formula  symmetry  case  functional  remark  result
Ir$_5$Al  Cmmm, #65  -  HSE12s  -  DOS within ~0.4 eV of E$_F$ 0.606 states/eV per atom
Ga$_2$SSe$_2$  Cm, #8  (0 1 0) slab, 7.5 Å thick film  r2SCAN  -  electron affinity 3.76 eV
chalcopyrite CuInTe$_2$  -  Sr atom occupying an In lattice site, 1 in every 8 substituted  vdW-DF-C09  doubtful: it includes the strain energy of another functional's geometry  substitution energy E$_{sub}$ -1.52 eV
MgY$_3$Zn$_4$  R-3m, #166  neutral Y-on-Mg antisite, 32 atoms/cell  HSE06  -  DOS within ~0.4 eV of E$_F$ 0.524 states/eV per atom
Li$_2$HCl  R-3m, #166  (11-20) slab, 15.0 Å thick film  r2SCAN  -  IP 5.75 eV
chalcostibite CuSbS$_2$  -  Au atom occupying a Sb lattice site, 1 in every 8 substituted  PBEsol  doubtful  substitution energy E$_{sub}$ 1.31 eV
SrLaPt2P2  P63/mmc  neutral La-on-Pt antisite, 48-atom cell, from the pure elements  SOGGA  doubtful: it includes the strain energy of another functional's geometry  E$_f$ 1.95 eV
InGaSeTe  P63mc  sheet, 1 layer  r2SCAN+D3(BJ)  -  cleavage energy E$_{cl}$ 0.26 J/m^2